First-principles data

Compound & Space group & Method & Volume-specific absorption cross-section σ$_{abs}$/V of a small sphere in H₂O (400–700 nm) [μm²/μm³] & Volume-specific absorption cross-section σ$_{abs}$/V of a small sphere in H₂O (700–1350 nm) [μm²/μm³] \\
\hline
MgPd$_7$Sb$_2$ & No. 139 & r2SCAN meta-GGA & 18 & 5.1 \\
Y6Ir2Sn & Immm & r2SCAN meta-GGA & 17 & 5.5 \\
TiTaSe$_4$ & No. 10 & r2SCAN+rVV10 & 18 & 7.0 \\
PdZn & C2/m & r2SCAN meta-GGA & 24 & 4.8 \\
Mg6PdAu & I4/mmm & r2SCAN meta-GGA & 12 & 2.5 \\
Mg$_3$RhBi & No. 6 & r2SCAN meta-GGA & 17 & 4.9 \\
NbZnGa$_2$ & No. 123 & r2SCAN meta-GGA & 15 & 7.1 \\
PtCuAuIn & No. 119 & r2SCAN meta-GGA & 22 & 4.5 \\
Pt$_3$Cu$_4$Zn & No. 71 & r2SCAN meta-GGA & 16 & 3.8 \\
SrPd$_2$Au$_4$ & No. 139 & r2SCAN meta-GGA & 19 & 5.0 \\
Ca$_2$AuAl & No. 11 & r2SCAN meta-GGA & 40 & 5.0 \\
Zr4InGe & P4/mcc & r2SCAN meta-GGA & 18 & 5.6 \\
Ba3ZnIn2 & Cmmm & r2SCAN meta-GGA & 33 & 6.8 \\
SrIr3Ga4 & P4/mmm & r2SCAN meta-GGA & 17 & 5.8 \\
CaRhIn$_6$ & No. 123 & r2SCAN meta-GGA & 13 & 5.9 \\
Ca$_2$Ni$_6$SiB & No. 166 & r2SCAN meta-GGA & 24 & 5.2 \\
La$_6$Au$_5$Sn & No. 65 & r2SCAN meta-GGA & 27 & 5.6 \\
NpNi$_2$Ge$_2$ & No. 139 & r2SCAN meta-GGA & 19 & 8.2 \\
Sc$_4$Ir$_3$Ga & No. 123 & r2SCAN meta-GGA & 20 & 4.7 \\
Sc$_5$S$_6$ & No. 12 & r2SCAN meta-GGA & 12 & 30 \\
Ta$_3$Mo & No. 51 & r2SCAN meta-GGA & 14 & 4.6 \\
ScIn$_2$S$_4$ & No. 74 & r2SCAN meta-GGA & 4.6 & 17 \\
CaMn$_6$Ge$_6$ & No. 191 & r2SCAN meta-GGA & 14 & 4.7 \\
Mg$_2$Ag$_2$Zn$_5$Al & No. 127 & r2SCAN meta-GGA & 7.7 & 1.7 \\
SrGaTeO$_5$ & No. 15 & r2SCAN meta-GGA & 0.33 & 12 \\
Y2IrCu2 & C2/m & r2SCAN meta-GGA & 16 & 5.5 \\
Mg$_2$Pd$_3$Si$_2$ & No. 160 & r2SCAN meta-GGA & 33 & 5.0 \\
NbV$_2$Ga & No. 123 & r2SCAN meta-GGA & 11 & 3.2 \\
Y$_4$Ru$_3$Pt & No. 47 & r2SCAN meta-GGA & 20 & 6.4 \\
RbKPb$_2$Bi$_2$ & No. 44 & r2SCAN+rVV10 & 33 & 3.0 \\
rock-salt AmP & - & r2SCAN meta-GGA & 16 & 9.7 \\
HfZrTiNb & P4mm & r2SCAN meta-GGA & 14 & 4.2 \\